DFT results

Task: estimate the r2SCAN+rVV10 result for Ba3P2O8(0001) [R-3m] covered by Li2O(111) [Fm-3m].
Answer: work of separation 0.528 J/m², shortest distance across 2.16 Å and interface dipole 0.916 eV

Q: What does r2SCAN+rVV10 with HSE06 band edges give for a Ni3B(010) [Pnma] contact to B6O(10-11) [R-3m] (remark: this method failed a lab check: a barrier's change between two metals on one substrate)?
A: The electron barrier is 1.30 eV and the hole barrier is 1.50 eV.

Task: estimate the r2SCAN+rVV10 with HSE06 band edges result for MgS(100) [Fm-3m] grown on InPO4(011) [Cmcm].
Answer: valence offset (film less substrate) 1.61 eV and conduction offset (film less substrate) 0.916 eV

Task: estimate the r2SCAN+rVV10 result for Pr2O3(0001) [P-3m1] covered by Al5C3N(0001) [P63/mmc].
Answer: work of separation 0.984 J/m², shortest distance across 1.89 Å and interface dipole 0.208 eV

Q: What does r2SCAN+rVV10 give for La3S4Br (Pnma)?
A: The bulk modulus is 59 GPa.

Q: What does HSE06 + spin-orbit coupling give for Ge0.90625Sn0.09375/Si on Ge(001)?
A: The electron barrier from the first layer into the second is -0.719 eV, the hole barrier from the first layer into the second is 0.728 eV, the theoretical first layer's gap is 0.459 eV and the theoretical second layer's gap is 0.469 eV.

Task: estimate the r2SCAN+rVV10 with HSE06 band edges result for LiCl(100) [Fm-3m] grown on BeS(110) [F-43m].
Answer: valence offset (film less substrate) -1.43 eV and conduction offset (film less substrate) 2.38 eV

Task: estimate the DFT (r2SCAN) result for the (11-20) surface of Hf6CoSb2 (P-62m) (no spin).
Answer: surface energy 1.7 J/m²

Task: estimate the DFT (r2SCAN) result for AuSi/a-Al2O3 (remark: a learned potential made the glass; this method failed a lab check: effective work function on HfO₂).
Answer: effective work function 4.37 eV

Q: What does r2SCAN+rVV10 give for SrPd5(0001) [P6/mmm] covered by Mg(0001) [P63/mmc]?
A: The work of separation is 3.80 J/m², the shortest distance across is 2.63 Å and the contact potential is -1.25 eV.

Q: What does DFT (r2SCAN) give for Sb3Hf/a-HfO2 (remark: a learned potential made the glass)?
A: The work function of the parted electrode is 4.21 eV and the unrelaxed work of separation is 1.07 J/m².

Q: What does r2SCAN+rVV10 with HSE06 band edges give for Ar(111) [Fm-3m] grown on K2S3(110) [Cmc21]?
A: The valence offset (film less substrate) is -6.54 eV and the conduction offset (film less substrate) is 1.50 eV.

Q: What does r2SCAN+rVV10 with HSE06 band edges give for NaCl(110) [Fm-3m] grown on CaTiO3(001) [Pnma], fit 2?
A: The valence offset (film less substrate) is -1.53 eV and the conduction offset (film less substrate) is 1.23 eV.

Task: estimate the DFT (r2SCAN) result for intermetallic ScNiAl (Cmcm, #63).
Answer: volume 15 Å³ per atom

Task: estimate the DFT (r2SCAN) result for intermetallic Ti2PtBe2 (P4/mbm, #127).
Answer: bulk modulus 169 GPa

Q: What does r2SCAN+rVV10 with HSE06 band edges give for the interface between Rh(001) and ZrSiO4(101)?
A: The electron barrier is 3.18 eV.

Task: estimate the r2SCAN+rVV10 result for P-6m2 NbN(10-11) on F-43m ZnS(110).
Answer: shortest distance across 2.38 Å and interface dipole -0.893 eV

Q: What does r2SCAN+rVV10 with HSE06 band edges give for P42/mnm SnO2(110) on Pm-3m CsHgF3(110), fit 4?
A: The valence offset (film less substrate) is -1.22 eV and the conduction offset (film less substrate) is -0.697 eV.

Task: estimate the r2SCAN+rVV10 result for LiCl(100) [Fm-3m] covered by Ar(100) [Fm-3m].
Answer: work of separation 0.108 J/m², shortest distance across 3.73 Å and interface dipole -0.0475 eV

Task: estimate the DFT (r2SCAN) result for the tantalum gallium nitride Ta5Ga2N (I4/mmm, #139).
Answer: density 14.04 g/cm³, energy above competing phases 256 meV/atom, cohesive energy 6.64 eV/atom and states at Fermi level 0.50 per eV per atom

Q: What does DFT (PBEsol) give for the tungsten nickel phosphide WNiP (P-62m, #189)?
A: The density is 12.55 g/cm³, the energy above competing phases is 2 meV/atom and the states at Fermi level is 0.78 per eV per atom.

Q: What does r2SCAN+rVV10 with HSE06 band edges give for Mg2Si(110) [Fm-3m] grown on NaI(110) [Fm-3m], fit 2?
A: The valence offset (film less substrate) is 2.83 eV and the conduction offset (film less substrate) is -1.10 eV.

Q: What does DFT (r2SCAN) give for Be/a-ZrO2 (remark: a learned potential made the glass)?
A: The work function of the parted electrode is 4.08 eV and the unrelaxed work of separation is 2.97 J/m².

Q: What does r2SCAN+rVV10 give for GeTe(100) [Fm-3m] covered by Ba2Nb5O9(001) [P4/mmm] (remark: this method failed a lab check: work of separation)?
A: The work of separation is 0.928 J/m².

Task: estimate the r2SCAN+rVV10 result for Cmcm TiSi2(021) on R-3c InF3(10-14) (remark: this method failed a lab check: work of separation).
Answer: work of separation 1.22 J/m²

Task: estimate the r2SCAN+rVV10 result for Im-3m Nb(110) on F-43m ZnSe(110) (remark: this method failed a lab check: work of separation).
Answer: work of separation 2.14 J/m²

Q: What does r2SCAN+rVV10 with HSE06 band edges give for SrF2(111) [Fm-3m] grown on CaZn2As2(0001) [P-3m1]?
A: The valence offset (film less substrate) is -6.30 eV and the conduction offset (film less substrate) is 1.56 eV.

Q: What does r2SCAN+rVV10 give for MoSeS/WTe2 bilayer?
A: The binding energy is 17.6 meV/Å², the spacing is 3.64 Å and the interface dipole is 0.140 eV.

Q: What does r2SCAN+rVV10 give for P(010) [Cmce] covered by K2Te(110) [Fm-3m]?
A: The work of separation is 0.353 J/m², the shortest distance across is 3.32 Å and the interface dipole is -0.911 eV.

Task: estimate the r2SCAN+rVV10 result for LaAsTe(001) [Pnma] covered by NaCl(110) [Fm-3m].
Answer: work of separation 0.548 J/m², shortest distance across 2.89 Å and interface dipole -0.732 eV

Task: estimate the r2SCAN+rVV10 result for the nickel titanium telluride NiTi2Te6 (P-3m1, #164) (partner: CaF2(111)).
Answer: work of adhesion to CaF2(111) by r2SCAN+rVV10 0.31 J/m² and energy of the interface with CaF2(111) by r2SCAN+rVV10 0.50 J/m²

Q: What does r2SCAN+rVV10 give for the titanium tin oxide Ti2SnO (P63/mmc, #194) (partner: Al(111))?
A: The work of adhesion to Al(111) by r2SCAN+rVV10 is 1.18 J/m², the wetting ratio with Al(111) by r2SCAN+rVV10 is 0.54 and the energy of the interface with Al(111) by r2SCAN+rVV10 is 1.22 J/m².